Simulation summary

At the r²SCAN ΔSCF on r²SCAN+rVV10 geometries level, a surface O atom (bonded to Si, and to Si of the adsorbate; 0.4 Å below the adsorbate-free surface's top heavy atom) beside the adsorbed product of the step O-H* + SiPh(OMe)3 → O-Si(OMe)3* + C6H6 on amorphous SiO2 surface with OH at an areal density of 4.1 nm⁻² (adsorption density 0.69 nm⁻²) (remark: its lab check passed, but had no case like this; one small patch, and a learned potential made the glass; the surface is metastable, as it has a lower form; the product may have lower forms) shows a core-level O 1s binding energy (from the vacuum level of the adsorbate-free surface, calibrated to one measured line) of 538.18 eV, a core-level O 1s binding-energy shift (relative to the substrate's own line) of -0.03 eV, an initial-state part of the O 1s shift (relative to the substrate's own line) of -0.17 eV and a final-state (screening) part of the O 1s shift (relative to the substrate's own line) of 0.14 eV.
According to r²SCAN ΔSCF on r²SCAN+rVV10 geometries, a surface O atom (bonded to H and 2 Al, and to Zr of the adsorbate; donating 2 H bonds to O; level with the adsorbate-free surface's top heavy atom; one of 3 alike) beside intact adsorbed ZrBr4 on hydroxylated α-Al2O3(0001) surface with 15.3 bridging OH groups per nm² (adsorption density 0.73 nm⁻²) (remark: its lab check passed, but had no case like this) has a core-level O 1s binding energy (from the vacuum level of the adsorbate-free surface, calibrated to one measured line) of 536.07 eV, a core-level O 1s binding-energy shift (relative to the substrate's own line) of 1.83 eV, an initial-state part of the O 1s shift (relative to the substrate's own line) of 1.57 eV and a final-state (screening) part of the O 1s shift (relative to the substrate's own line) of 0.26 eV.